Pt/Rh/Pd(111) at +0.5% strain; VASP (RPBE); mean d-band energy -2.15 eV; minimum exchange energy with the second layer 0.17 eV; OH scaling-relation residual 0.17 eV; overpotential for oxygen electroreduction 0.638 V
NbYN2Br2 (P2/c); r2SCAN+rVV10; V/N 21.9 Å3/atom
WS2–WSe2 mixed crystal with 50% WSe2 and Nb impurities at a density of 10^19.8 cm⁻³ (growth conditions: 600 °C, anion share 0.1); VASP (PBEsol with hybrid band edges); log10 of the hole concentration in cm⁻³ 18.82; supersaturation of the dopant -0.0640 eV
Sn2CuPtLa (P4/nmm); r²SCAN; net spin moment 0.00 μB per atom